transition-state theory on optB88-vdW//r2SCAN+rVV10 predicts that the reaction Ru(tmm)(CO)3 → Ru(tmm)(CO)2* + CO (Ru(tmm)(CO)3 = tricarbonyl(trimethylenemethane)ruthenium) at a full inhibitor layer of bis(dimethylamino)dimethylsilane (bound by SiMe2(NMe2)2 + H* → SiC4H12N* + C2H7N; 1.7 per nm²), less one molecule per cell, on amorphous HfO₂ surface with an OH density of 6.7 nm⁻² (1.19 nm² surface unit cell, gas-phase pressure of 10 Pa) (remark: not checked against measurements; a spectator ligand has slipped on or left its metal; one patch of a glass that a learned potential made; with estimated vibrations) has a log10 of the net rate per site in s⁻¹ at 150 °C, for this reaction in the absence of competing ones of -8.1, a log10 of the net rate per site in s⁻¹ at 250 °C, for this reaction in the absence of competing ones of -6.5 and a log10 of the net rate per site in s⁻¹ at 350 °C, for this reaction in the absence of competing ones of -5.4.
LAK + Boltzmann transport with a constant mean free path gives orthorhombic LaAuAl [No. 62] (r2SCAN-relaxed structure, b < c < a) (remark: the same calculation in r2SCAN missed its lab check) an initial slope dρ_H/dB of the ordinary Hall resistivity for B ∥ a at 295 K (negative if electron-like) of 1.34 ×10⁻¹⁰ m³/C, an ordinary low-field Hall coefficient R_H for B ∥ b at 295 K (negative for electrons) of -0.978 ×10⁻¹⁰ m³/C, an ordinary Hall resistivity per unit field ρ_H/B at 295 K for weak B along c (negative for electron-like conduction) of 2.90 ×10⁻¹⁰ m³/C and an ordinary ⟨R_H⟩ (295 K, B → 0, orientation average) of 1.09 ×10⁻¹⁰ m³/C.
ωB97X-D3(BJ) predicts that the gas-phase ligand exchange Si(CH3)3(N(CH3)2) + Si2H6 → SiH(CH3)3 + CH3N(CH3)SiH2SiH3 has a distance between the newly bonded Si and H atoms in the first product of 1.49 Å, a Mayer bond order of the first product's new silicon–hydrogen bond of 0.94, a Hirshfeld stockholder charge on the first product's silicon atom of 0.36 e, a new Si–N bond length in the second product of 1.72 Å, a Mayer bond order (MBO) of the newly formed Si–N bond in the second product of 1.12 and a Hirshfeld charge q(Si) at the reaction site of product 2 of 0.26 e.
transition-state theory on RPBE//r2SCAN+rVV10 gives the reaction AsH3(g) → AsH2* + H* (dissociative adsorption; AsH2 goes to the Si atom and H to the Ge atom) at the two atoms of one dimer (bare Si and bare Ge) on clean Si(001)-(2×1) surface (lateral cell area of 2.36 nm²) (remark: r2SCAN+rVV10 missed its lab check on barriers) a base-10 logarithm of the rate constant (s⁻¹) at 800 °C, with the adsorbed state as the initial state of 9.7 and a base-10 logarithm of the rate constant (s⁻¹) at 1000 °C, with the adsorbed state as the initial state of 10.2.
r2SCAN gives an O atom (bonded to 3 In; 2.32 Å from the defect) at interstitial H (charge -1; as a hydroxyl; nearest metals In at 2.6 Å, Ga at 2.6 Å, Ga at 2.8 Å, In at 2.8 Å and In at 3.1 Å) in amorphous InGaZnO_x (In/Ga/Zn molar ratio 10/1/1) (remark: such values missed their lab check; a learned potential made the glass; it may ionize in a larger cell; metals trap two of the electrons, and in HSE06 such forms are almost never as stable as charge +1; includes a lasting rearrangement of the glass; the sign means little, as η is near 1) a ¹⁷O NMR quadrupolar coupling parameter C_Q of -3.94 MHz and an EFG asymmetry parameter η of 0.97.
rev-vdW-DF2 gives NH₂NH* dissociation into NH₂* and NH* on Mo(111) (remark: not checked against measurements) a reaction energy E_rxn, non-interacting separate adsorbates of -1.98 eV.
transition-state theory on optB88-vdW//r2SCAN+rVV10 predicts that the reaction OctSH → C8H17S* + H* (by S-H scission; OctSH = 1-octanethiol) on clean (0001) surface of ruthenium (1.57 nm² surface unit cell, gas-phase pressure of 10 Pa) (remark: r2SCAN+rVV10 missed its lab check on sticking probabilities; an upper limit; crowded by its periodic images; no saddle was found) has a log10 of the net rate per site in s⁻¹ at 150 °C, for this reaction in the absence of competing ones of 4.3, a log10 of the net rate per site in s⁻¹ at 250 °C, for this reaction in the absence of competing ones of 4.3, a log10 of the net rate per site in s⁻¹ at 350 °C, for this reaction in the absence of competing ones of 4.2 and a log10 of the net rate per site in s⁻¹ at 450 °C, for this reaction in the absence of competing ones of 4.2.
r2SCAN+rVV10 gives a surface Si atom (bonded to 3 Si, and to Cl of the adsorbate; 0.3 Å below the adsorbate-free surface's top heavy atom; one of 2 alike) beside reacted WOCl4 (split into Cl2OW (on Si) and 2 × Cl (on Si)) on adsorbate-free Si(100) with buckled Si-Si dimers in a p(2×2) arrangement (surface coverage 0.85 nm⁻²) (remark: other products may be lower) a shortest Si–Si bond length of 2.35 Å, a longest Si-Si bond distance of 2.42 Å and a Si–Cl bond length to the adsorbate of 2.07 Å.
r2SCAN gives substitutional Sc on the Cu site at the (111) intrinsic stacking fault in cubic Cu [No. 225] (remark: not checked against measurements) a segregation energy at the site closest to the fault plane (negative = bound) of -0.049 eV.
r2SCAN predicts that the Fᵢ–B_Si center in alpha-quartz SiO₂ (charge -1, C1 symmetry, local vibrational mode: the highest of 4, mainly a stretch of O-B) has a fraction of the mode's kinetic energy localized on the defect's B atom of 0.52, a mode kinetic energy fraction on O at 1.36 Å from the defect's B of 0.29, a mode kinetic energy fraction on O at 1.37 Å from the defect's B of 0.08 and a vibration angle of the defect's B atom with respect to the c-axis of 39 °.
RPBE//rev-vdW-DF2 gives Ni(iPr-amd)2 adsorbed on Al/Ni-terminated NiAl(110) precovered with 8.5 H per nm² (1.64 nm² cell, iPr-amd: N,N'-diisopropylacetamidinate) (remark: the same calculation in rev-vdW-DF2 missed its lab check on clean surfaces; it binds differently on the clean surface) an E_ads − E_ads(clean surface), positive if weaker of 0.94 eV.
r2SCAN+rVV10 gives an isolated slab with 8 metal-atom layers built from bulk antipolar Pbca Hf₀.₅Zr₀.₅O₂ in the (201) orientation (hkl relative to a 10.0 Å × 5.2 Å × 5.1 Å cell, alternating Hf and Zr cation planes, unpassivated) (remark: not checked against measurements) an effective coordination number in cation layer 1 from the surface, averaged over both faces of 4.8, an effective coordination number in cation layer 2 from the surface, averaged over both faces of 6.5, an effective coordination number in cation layer 3 from the surface, averaged over both faces of 6.9 and an effective coordination number in cation layer 4 from the surface, averaged over both faces of 6.8.